Calculated properties

BEEF-vdW predicts that Bi₃Ga₄N (space group Pm3̄m, cubic) has an average DOS within approximately ±0.2 eV of the Fermi level of 0.759 states/eV per atom.